Calculated properties

[TASK] Si dangling bond (backed by three O) with added S near the interface of SiO2 on Si0.75Ge0.25(001) strained to Si, 3.6 Å deep in a-SiO₂, measured from interface 2 (remark: one site in one model; shallow levels aren't counted; a lower structure may be missing): stable charge across the gap of Si0.75Ge0.25 = -1 e